First-principles data

a free-standing (101) film of 12 cation layers cut from polar orthorhombic (Pca21) ZrO2, polar axis c, bare, faces named by its polarization as cut by r2SCAN+rVV10 (remark: not checked against measurements; the film left that phase as it relaxed, and what it became depends on the search) → effective coordination number in cation layer 2 (counted from the polarization's positive face) 6.6